Computed values

Al3InAs4 (P-43m, no. 215), Pd_i defect, an ordered alloy by HSE06 → shortest Pd–Al separation, defect charge +1 2.55 angstrom, shortest Pd–As separation, defect charge 0 2.63 angstrom
Al4Sb3As (P-43m, no. 215), Pd_i defect, an ordered alloy by HSE06 → shortest Pd–Al separation, defect charge 0 2.50 angstrom